First-principles data

[r²SCAN+rVV10] Mo(110)-(2×1)-O (0.5 ML, threefold hollow sites), bis(ethylcyclopentadienyl)ruthenium adsorbed on a full inhibitor layer of (dimethylamino)trimethylsilane (bound by SiMe3(NMe2) → SiC3H9* + C2H6N*; 1.1 per nm²), A = 1.82 nm² per cell (remark: not checked against measurements): molecular adsorption energy (negative if bound) = -0.92 eV